At the GGA-PBEsol level, Al3Ga6As5TeSb3 (space group P31m) (mid pair) shows a binding energy E_b of the defect pair (negative for attraction) of -0.041 eV.
At the PET-OMAD-S (machine-learned potential) level, Cu5SbAs2Se8 (space group P1) (dopants close together) shows a binding energy E_b of the defect pair (negative for attraction) of -0.843 eV.
According to r²SCAN+D3(BJ), BeAl6P2As5 (space group C2) (far pair) (remark: doubtful: it includes the strain energy of another functional's geometry) has a binding energy E_b of the defect pair (negative for attraction) of -0.176 eV.
According to MS0, NaGa5S9 (space group P1) (far pair) (remark: doubtful: it includes the strain energy of another functional's geometry) has a binding energy E_b of the defect pair (negative for attraction) of 1.460 eV.
At the GGA-PBEsol level, Cd6Hg2PS7 (space group Cmm2) (middle pair) shows a binding energy E_b of the defect pair (negative for attraction) of 0.020 eV.
According to PET-OMAD-S (machine-learned potential), Al8RhNi7 (space group Fd-3m) (far configuration) has a binding energy E_b of the defect pair (negative for attraction) of 0.013 eV.
At the r2SCAN meta-GGA level, Al11NaN12 (space group P1) (mid pair) (remark: doubtful: the cell, or its vacuum, may be too small for this result) shows a binding energy E_b of the defect pair (negative for attraction) of -0.327 eV.
At the r2SCAN meta-GGA level, PtNi5Co2Fe8 (space group C2/m) (far configuration) (remark: doubtful: the cell, or its vacuum, may be too small for this result) shows a binding energy E_b of the defect pair (negative for attraction) of -0.013 eV.
At the r²SCAN+SOC level, Mo11HfGe4 (space group C2) (mid pair) (remark: doubtful: it includes the strain energy of another functional's geometry) shows a binding energy E_b of the defect pair (negative for attraction) of 0.199 eV.
At the HISS level, Ir7SbSi10 (space group P1) (far configuration) (remark: doubtful: it includes the strain energy of another functional's geometry) shows a binding energy E_b of the defect pair (negative for attraction) of -0.480 eV.
At the r2SCAN meta-GGA level, NbSi7N8O4 (space group P1) (dopants close together) (remark: doubtful: the cell isn't fully relaxed) shows a binding energy E_b of the defect pair (negative for attraction) of -0.982 eV.
According to r2SCAN meta-GGA, ReSi5N8 (space group P1) (close pair) (remark: doubtful: the reference from which the result counts may be unsound) has a binding energy E_b of the defect pair (negative for attraction) of -1.516 eV.
According to PET-OMat-S (machine-learned potential), Co7PdMn4Ga4 (space group Fd-3m) (far pair) has a binding energy E_b of the defect pair (negative for attraction) of 0.232 eV.
According to HSE06 hybrid DFT, In6SnP4As2Sb (space group C2) (middle pair) (remark: doubtful: it includes the strain energy of another functional's geometry) has a binding energy E_b of the defect pair (negative for attraction) of -0.011 eV.
According to r²SCAN+SOC, In8Hf5Y (space group Cm) (mid pair) (remark: doubtful: it includes the strain energy of another functional's geometry) has a binding energy E_b of the defect pair (negative for attraction) of -0.173 eV.
According to TM, Pb6SbSnS8 (space group P1) (far pair) (remark: doubtful: it includes the strain energy of another functional's geometry) has a binding energy E_b of the defect pair (negative for attraction) of 0.038 eV.